RPBE on r2SCAN+rVV10 geometries gives a metal-ferroelectric-metal stack of (001)-oriented P4mm PbTiO3 and Pt(001) electrodes at zero bias (monodomain ferroelectric of 17 cation planes with TiO2 terminations, biaxially strained by -2%, fcc platinum epitaxially strained to it, atomically sharp interfaces) (remark: the same calculation in HSE06 missed its lab check) a Schottky barrier for electrons Φ_Bn (P away from the contact) of 1.04 eV, an n-type Schottky barrier with polarisation pointing towards the interface of 1.26 eV, a hole SBH at the interface on the tail side of the polarization vector of 0.80 eV and a hole injection barrier at the electrode to which the polarization points of 0.58 eV. RPBE on r2SCAN+rVV10 geometries gives a shorted MIM capacitor with a wurtzite Al0.67Sc0.33N(0001) dielectric and Pd(111) electrodes (8 cation monolayers, chemically ordered with zigzag rows of the minor cation, single-domain state, abrupt contacts to fcc Pd strained onto the film) (remark: the same calculation in HSE06 missed its lab check) a Schottky barrier for electrons Φ_Bn (P away from the contact) of 1.81 eV, an n-type Schottky barrier with polarisation pointing towards the interface of 1.56 eV, a hole SBH at the interface on the tail side of the polarization vector of 1.07 eV and a hole injection barrier at the electrode to which the polarization points of 1.32 eV. HSE06 band edges on the r2SCAN+rVV10 line-up gives a short-circuited metal-ferroelectric-metal stack of orthorhombic Pca2_1 HfO2(001) with NiO2-terminated LaNiO3(001) on both sides (8 cation planes thick, cubic perovskite LaNiO3 strained to fit the film, abrupt single-domain model, polarization counted from cubic fluorite) (remark: this method missed its lab check; the electrode is strained by up to 6.6%; an electrode reconstructed; a band edge is near the Fermi level in r2SCAN+rVV10, so carriers may spill into the film) a Schottky barrier for electrons Φ_Bn (P away from the contact) of 5.34 eV, an n-type Schottky barrier with polarisation pointing towards the interface of 4.97 eV, a hole SBH at the interface on the tail side of the polarization vector of 0.78 eV and a hole injection barrier at the electrode to which the polarization points of 1.15 eV. PBEsol on r2SCAN+rVV10 geometries predicts that a short-circuited TiN(111)/Al0.67Sc0.33N(0001)/TiN(111) capacitor with a wurtzite film and Ti-terminated electrodes (8 cation planes thick, ordered alloy with zigzag chains of the rarer cation, at -2% biaxial strain, rock-salt TiN strained to fit the film, abrupt single-domain model) (remark: the same calculation in HSE06 missed its lab check; the electrode is strained by up to 7.5%) has a Schottky barrier for electrons Φ_Bn (P away from the contact) of 0.72 eV, an n-type Schottky barrier with polarisation pointing towards the interface of 1.81 eV, a hole SBH at the interface on the tail side of the polarization vector of 2.42 eV and a hole injection barrier at the electrode to which the polarization points of 1.34 eV. LDA on r2SCAN+rVV10 geometries gives a shorted metal-ferroelectric-metal structure of Pca2_1 Hf0.5Zr0.5O2(001) with Ti-terminated TiN(111) as top and bottom electrodes (8 cation planes thick, ordered alloy, rock-salt TiN strained to fit the film, abrupt single-domain model, polarization counted from cubic fluorite, with 1/2 O removed for each outermost cation at its top interface, polarized toward the top interface) (remark: the same calculation in HSE06 missed its lab check; the film became distorted at an interface) a Schottky barrier for electrons Φ_Bn (P away from the contact) of 0.67 eV, an n-type Schottky barrier with polarisation pointing towards the interface of 0.51 eV, a hole SBH at the interface on the tail side of the polarization vector of 3.30 eV and a hole injection barrier at the electrode to which the polarization points of 3.46 eV. RPBE on r2SCAN+rVV10 geometries gives a short-circuited SrRuO3/PbTiO3/SrRuO3 (001) capacitor with a tetragonal P4mm film and RuO2-terminated electrodes (17 cation planes thick, ending in PbO, cubic perovskite SrRuO3 strained to fit the film, abrupt single-domain model, with Sr in place of all the outermost cations at its top interface, polarized away from the top interface) (remark: the same calculation in HSE06 missed its lab check; sensitive to spin; a band edge is near the Fermi level in r2SCAN+rVV10, so carriers may spill into the film) a Schottky barrier for electrons Φ_Bn (P away from the contact) of 1.38 eV, an n-type Schottky barrier with polarisation pointing towards the interface of 0.04 eV, a hole SBH at the interface on the tail side of the polarization vector of 0.31 eV and a hole injection barrier at the electrode to which the polarization points of 1.65 eV. RPBE on r2SCAN+rVV10 geometries predicts that a shorted capacitor of polar (Pca21) Hf0.5Zr0.5O2 (001) between Rh(111) electrodes (8 cation planes thick, ordered alloy, fcc Rh strained to fit the film, abrupt single-domain model, polarization counted from cubic fluorite) (remark: the same calculation in HSE06 missed its lab check; the electrode is strained by up to 5.4%) has a Schottky barrier for electrons Φ_Bn (P away from the contact) of 2.11 eV, an n-type Schottky barrier with polarisation pointing towards the interface of 2.35 eV, a hole SBH at the interface on the tail side of the polarization vector of 2.06 eV and a hole injection barrier at the electrode to which the polarization points of 1.82 eV. PBEsol with a finer k-mesh on r2SCAN+rVV10 geometries gives a shorted capacitor of polar (Pca21) Hf0.5Zr0.5O2 (001) between CoAl(110) electrodes (8 cation planes thick, ordered alloy, CsCl-type CoAl strained to fit the film, abrupt single-domain model, polarization counted from cubic fluorite) (remark: the same calculation in HSE06 missed its lab check; the electrode is strained by up to 6.9%; sensitive to spin) a Schottky barrier for electrons Φ_Bn (P away from the contact) of 1.17 eV, an n-type Schottky barrier with polarisation pointing towards the interface of 1.94 eV, a hole SBH at the interface on the tail side of the polarization vector of 2.89 eV and a hole injection barrier at the electrode to which the polarization points of 2.12 eV. HSE06 band edges on the r2SCAN+rVV10 line-up gives a metal-ferroelectric-metal stack of (001)-oriented P4mm PbTiO3 and Cr(001) electrodes at zero bias (17 cation-containing layers, TiO2 facing the electrodes, body-centred cubic Cr strained into registry with the film, atomically abrupt, monodomain) (remark: this method missed its lab check; carriers spilled into the film in r2SCAN+rVV10, so barriers and fields reflect a pinned band edge, not the interface) a Schottky barrier for electrons Φ_Bn (P away from the contact) of 0.72 eV, an n-type Schottky barrier with polarisation pointing towards the interface of 0.17 eV, a hole SBH at the interface on the tail side of the polarization vector of 2.18 eV and a hole injection barrier at the electrode to which the polarization points of 2.72 eV. PBEsol in Quantum ESPRESSO on r2SCAN+rVV10 geometries predicts that a shorted FeCAP made of (001)-oriented Pca21 Hf0.5Zr0.5O2 and Al(111) electrodes (8-cation-plane slab with ordered cations, fcc Al epitaxially strained to the slab, atomically abrupt contacts, no domain walls, zero of polarization at cubic fluorite) (remark: the same calculation in HSE06 missed its lab check; the electrode is strained by up to 6.9%) has a Schottky barrier for electrons Φ_Bn (P away from the contact) of 1.26 eV, an n-type Schottky barrier with polarisation pointing towards the interface of 1.27 eV, a hole SBH at the interface on the tail side of the polarization vector of 2.77 eV and a hole injection barrier at the electrode to which the polarization points of 2.76 eV. HSE06 band edges on the r2SCAN+rVV10 line-up gives a shorted capacitor of polar (Pca21) ZrO2 (001) between Ta-ended TaN(111) electrodes (8 cation planes thick, rock-salt TaN strained to fit the film, abrupt single-domain model, polarization counted from cubic fluorite) (remark: this method missed its lab check; an electrode reconstructed) a Schottky barrier for electrons Φ_Bn (P away from the contact) of 1.30 eV, an n-type Schottky barrier with polarisation pointing towards the interface of 1.88 eV, a hole SBH at the interface on the tail side of the polarization vector of 4.26 eV and a hole injection barrier at the electrode to which the polarization points of 3.68 eV. HSE06 band edges on the r2SCAN+rVV10 line-up predicts that a shorted capacitor of tetragonal (P42/nmc) ZrO2 (100) between Si-ended CoSi2(001) electrodes (8 cation planes thick, clamped to the polar phase's lattice, pseudocubic indices, fourfold axis in the plane along the polar phase's long axis, fluorite-type CoSi2 strained to fit the film, abrupt single-domain model) (remark: this method missed its lab check; the film's middle turned polar) has a conduction band offset from the electrode Fermi level, mean of both interfaces of 1.98 eV and an average p-type Schottky barrier height of the two interfaces of 3.55 eV. PBEsol with a finer k-mesh on r2SCAN+rVV10 geometries predicts that a shorted capacitor of wurtzite AlN (0001) between Nb-ended NbN(111) electrodes (8 cation planes thick, rock-salt NbN strained to fit the film, abrupt single-domain model) (remark: the same calculation in HSE06 missed its lab check; an electrode reconstructed) has a Schottky barrier for electrons Φ_Bn (P away from the contact) of 2.36 eV, an n-type Schottky barrier with polarisation pointing towards the interface of 1.87 eV, a hole SBH at the interface on the tail side of the polarization vector of 1.85 eV and a hole injection barrier at the electrode to which the polarization points of 2.34 eV. LDA on r2SCAN+rVV10 geometries predicts that a shorted capacitor of wurtzite AlN (0001) between Ru(0001) electrodes (6 cation planes thick, hcp Ru strained to fit the film, abrupt single-domain model) (remark: the same calculation in HSE06 missed its lab check; the film is so thin that its interfaces distort its middle; sensitive to the k-mesh) has a Schottky barrier for electrons Φ_Bn (P away from the contact) of 2.64 eV, an n-type Schottky barrier with polarisation pointing towards the interface of 2.80 eV, a hole SBH at the interface on the tail side of the polarization vector of 1.69 eV and a hole injection barrier at the electrode to which the polarization points of 1.52 eV. LDA on r2SCAN+rVV10 geometries predicts that a shorted metal-ferroelectric-metal structure of Pca2_1 ZrO2(001) with B-terminated ZrB2(0001) as top and bottom electrodes (film: 8 cation layers, single domain, electrodes: AlB2-type ZrB2 strained to film, interfaces: abrupt, polarization reference: cubic fluorite) (remark: the same calculation in HSE06 missed its lab check) has a Schottky barrier for electrons Φ_Bn (P away from the contact) of 1.42 eV, an n-type Schottky barrier with polarisation pointing towards the interface of 1.53 eV, a hole SBH at the interface on the tail side of the polarization vector of 2.43 eV and a hole injection barrier at the electrode to which the polarization points of 2.32 eV. PBEsol on r2SCAN+rVV10 geometries gives a shorted MIM capacitor with a wurtzite Al0.67Sc0.33N(0001) dielectric and Mo(110) electrodes (bcc molybdenum constrained to the film's in-plane cell, ordered alloy 10 cationic layers thick with minority cations along zigzag chains, one domain, sharp interfaces) (remark: the same calculation in HSE06 missed its lab check) a Schottky barrier for electrons Φ_Bn (P away from the contact) of 0.80 eV, an n-type Schottky barrier with polarisation pointing towards the interface of 1.17 eV, a hole SBH at the interface on the tail side of the polarization vector of 2.04 eV and a hole injection barrier at the electrode to which the polarization points of 1.68 eV.